{"formula": "clean TiN(100) surface", "case": "reaction [C5H7O2]* + Ru(cymene)(chd) → [C5H7O2]Ru(cymene)* + chd (Ru(cymene)(chd) = (1,3-cyclohexadiene)(p-cymene)ruthenium) at a full inhibitor layer of acetylacetone (enol) (bound by Hacac → C5H7O2* + ½ H2; 3.4 per nm²), A = 1.78 nm² per cell", "xc": "r2SCAN+rVV10", "remark": "not checked against measurements; from a constrained structure, not a true saddle", "transition-state energy relative to the separated reactants [eV]": 4.69}
{"formula": "clean W(110)", "case": "reaction [C8H17S]* + HfCl4 → Cl* + [C8H17S]HfCl3* at a full inhibitor layer of 1-octanethiol (bound by OctSH → C8H17S* + ½ H2; 6.1 per nm²), less one molecule per cell,, A = 1.48 nm² per cell", "xc": "optB88-vdW//r2SCAN+rVV10", "remark": "not checked against measurements; the top may be a constrained point on the way into the layer", "transition-state energy relative to the separated reactants [eV]": 0.89}
{"formula": "bare Cu(111)", "case": "bis(acetylacetonato)dioxomolybdenum adsorbed, 1.48 nm² cell", "xc": "optB88-vdW//r2SCAN+rVV10", "remark": "not checked against measurements", "adsorption energy of the intact molecule, negative when bound [eV]": -1.62}
{"formula": "amorphous HfO₂ with 6.7×10¹⁴ OH/cm²", "case": "HfCl4 adsorbed on a full inhibitor layer of octylphosphonic acid (bound by OctPO3H2 + OH* → PC8H17O3* + H* + H2O; 5.0 per nm²), less one molecule per cell,, A = 1.19 nm² per cell", "xc": "rev-vdW-DF2//r2SCAN+rVV10", "remark": "not checked against measurements; includes a rearrangement of the surface; one patch of a glass that a learned potential made; the reference layer relaxed to a lower form", "adsorption energy of the intact molecule, negative when bound [eV]": -1.17}
{"formula": "bare Ru(0001)", "case": "reaction Hf(NMe2)4 → Hf(NMe2)3* + NMe2* (Hf(NMe2)4 = tetrakis(dimethylamido)hafnium) at a full inhibitor layer of diethyl disulfide (bound by Et2S2 → 2 C2H5S*; 2.5 per nm²), 1.57 nm² cell", "xc": "r2SCAN+rVV10", "remark": "the inhibitors move aside, over an unknown barrier", "Bader partial charge on the reacting Ru atom in the transition-state structure [e]": 0.19, "Bader partial charge on the reacting Hf atom in the transition-state structure [e]": 2.34, "Bader partial charge on the reacting N atom in the transition-state structure [e]": -1.07}
{"formula": "bare cubic-phase TaN(100) with a distortion", "case": "reaction Ta(NMe2)5 → Ta(NMe2)4* + NMe2* (Ta(NMe2)5 = pentakis(dimethylamido)tantalum), A = 1.54 nm² per cell", "xc": "r2SCAN+rVV10", "remark": "this method missed its lab check on barriers; a higher saddle may lie on the way; a structure isn't fully relaxed; the ideal slab's distortion is peculiar to this cell; the saddle covers only part of the step; the saddle may be that of another motion", "transition-state energy relative to the separated reactants [eV]": -2.73, "max ΔE‡ from a minimum on the path [eV]": 2.16}
{"formula": "Mo(110), with half a layer of O in threefold hollows (2×1)", "case": "MoCl5 adsorbed, 1.12 nm² cell, gas at 10 Pa", "xc": "transition-state theory on rev-vdW-DF2//r2SCAN+rVV10", "remark": "not checked against measurements; includes a rearrangement of the surface; the adsorbed molecule has a nearly broken bond", "log10 of the equilibrium fractional coverage by the intact molecule at 250 °C, ignoring reactions": 0.0}
{"formula": "β-Si3N4(0001) with 6.0 OH and 6.0 NH per nm², carrying the product of O-H* + Mo(NMe2)4 → O-Mo(NMe2)3* + HNMe2", "case": "reaction Mo(NMe2)3* + H2 → MoH(NMe2)2* + HNMe2, 1.50 nm² supercell, gas pressure 10 Pa", "xc": "transition-state theory on r2SCAN+rVV10", "remark": "not checked against measurements; a bond of the adsorbed molecule is much longer than in the gas; the precursor's own reaction is doubtful; the slab has a lower form", "log10 of the net turnover frequency in s⁻¹ at 150 °C, neglecting competing reactions": -10.5, "log10 of the net turnover frequency in s⁻¹ at 250 °C, neglecting competing reactions": -8.0, "log10 of the net turnover frequency in s⁻¹ at 350 °C, neglecting competing reactions": -6.3, "log10 of the net turnover frequency in s⁻¹ at 450 °C, neglecting competing reactions": -5.1}
{"formula": "Si(100)-(2×1) with H-Si-Si-H surface dimers (one H per dimer atom)", "case": "reaction Ru(acac)2(CO)2 → RuC12H14O6* (in which the surface's Si-Si bond parts; Ru(acac)2(CO)2 = bis(acetylacetonato)dicarbonylruthenium), 2.36 nm² supercell, gas pressure 10 Pa", "xc": "transition-state theory on rev-vdW-DF2//r2SCAN+rVV10", "remark": "this method missed its lab check on sticking probabilities; with estimated vibrations", "log10 of the rate constant from the adsorbed state in s⁻¹ at 250 °C": -7.5}
{"formula": "amorphous Ta₂O₅ with 4.7×10¹⁴ OH/cm²", "case": "reaction MoCl5 → MoCl4* + Cl* at a full inhibitor layer of trimethoxy(propyl)silane (bound by Si(nPr)(OMe)3 + H* → SiC5H13O2* + CH4O; 1.6 per nm²), less one molecule per cell,, 1.27 nm² supercell, gas pressure 10 Pa", "xc": "transition-state theory on optB88-vdW//r2SCAN+rVV10", "remark": "not checked against measurements; from a constrained structure, not a true saddle; in the adsorbed product the ligand only bridges to the surface; no saddle was found; one patch of a glass that a learned potential made; the product can fall back, so it assumes a further step that takes 1 s; the slab has a lower form; with estimated vibrations", "log10 of the net turnover frequency in s⁻¹ at 250 °C, neglecting competing reactions": -0.7, "log10 of the net turnover frequency in s⁻¹ at 400 °C, neglecting competing reactions": -3.3, "log10 of the net turnover frequency in s⁻¹ at 550 °C, neglecting competing reactions": -5.1}
{"formula": "hydroxylated monoclinic ZrO2(-111), with 4.5 bridging OH per nm², carrying the product of O-H* + RuCpEt(CO)2 → O-RuEt(CO)2* + CpH", "case": "H2 adsorbed, 1.33 nm² cell, gas at 10 Pa", "xc": "transition-state theory on r2SCAN+rVV10", "remark": "not checked against measurements; the reference surface relaxed to a lower form", "log10 of the equilibrium fractional coverage by the intact molecule at 250 °C, ignoring reactions": -7.4}
{"formula": "bare C54-TiSi2(001)", "case": "reaction C5H4N* + H2 → pyridine + H* at a full inhibitor layer of pyridine (bound by pyridine → C5H4N* + H*; 3.8 per nm²), 1.57 nm² cell, gas at 10 Pa", "xc": "transition-state theory on rev-vdW-DF2//r2SCAN+rVV10", "remark": "r2SCAN+rVV10 missed its lab check on layers' densities and losses; may be too slow, as its settled product isn't used; other bonds change too; the slab has a lower form", "Arrhenius activation energy for product desorption into the gas phase at 250 °C [eV]": 1.15, "log10[k_des(product) (s⁻¹)] at 250 °C": 6.0}
{"formula": "clean Pt(111)", "case": "reaction [C4H7O]* + Hf(NMe2)4 → NMe2* + [C4H7O]Hf(NMe2)3* (Hf(NMe2)4 = tetrakis(dimethylamido)hafnium) at a full inhibitor layer of butanal (bound by butanal → C4H7O* + ½ H2; 5.4 per nm²), less one molecule per cell,, A = 1.67 nm² per cell", "xc": "optB88-vdW//r2SCAN+rVV10", "remark": "not checked against measurements; the reference layer relaxed to a lower form", "reaction energy to the adsorbed products, relative to the separated reactants [eV]": 0.48}
{"formula": "amorphous Al₂O₃ with 7.2×10¹⁴ OH/cm²", "case": "reaction MoCl5 → MoCl5* (between the inhibitors) at a full inhibitor layer of bis(dimethylamino)dimethylsilane (bound by SiMe2(NMe2)2 + H* → SiC4H12N* + C2H7N; 1.8 per nm²), 1.11 nm² supercell, gas pressure 10 Pa", "xc": "transition-state theory on r2SCAN+rVV10", "remark": "not checked against measurements; from a constrained structure, not a true saddle; one patch of a glass that a learned potential made; the product can fall back, so it assumes a further step that takes 1 s; the slab has a lower form; the top may be a constrained point on the way into the layer; with estimated vibrations", "log10 of the net turnover frequency in s⁻¹ at 250 °C, neglecting competing reactions": 2.9, "log10 of the net turnover frequency in s⁻¹ at 400 °C, neglecting competing reactions": -0.2, "log10 of the net turnover frequency in s⁻¹ at 550 °C, neglecting competing reactions": -2.7}
{"formula": "bare WC(0001), W termination", "case": "reaction C4H12NSi* → CH3* + C3H9NSi* at a full inhibitor layer of (dimethylamino)trimethylsilane (bound by SiMe3(NMe2) → SiC4H12N* + CH3*; 1.1 per nm²), A = 0.88 nm² per cell", "xc": "rev-vdW-DF2//r2SCAN+rVV10", "remark": "r2SCAN+rVV10 missed its lab check on layers' densities and losses", "energy barrier [eV]": 0.87}
{"formula": "methylated amorphous SiO2 (a model of SiOCH), with 2.8 Si-CH3 and 1.4 OH per nm²", "case": "reaction O-H* + Ru(EtCp)(dmpd) → O-Ru(EtCp)* + Hdmpd (Ru(EtCp)(dmpd) = (2,4-dimethylpentadienyl)(ethylcyclopentadienyl)ruthenium) at a full inhibitor layer of acetic acid (bound by AcOH + OH* → C2H3O2* + H2O; 0.7 per nm²), 1.45 nm² cell, gas at 10 Pa", "xc": "transition-state theory on optB88-vdW//r2SCAN+rVV10", "remark": "not checked against measurements; from a constrained structure, not a true saddle; one patch of a glass that a learned potential made; the slab may have a lower form; the top may be a constrained point on the way into the layer; with estimated vibrations", "log10 of the rate constant from the adsorbed state in s⁻¹ at 250 °C": -0.3}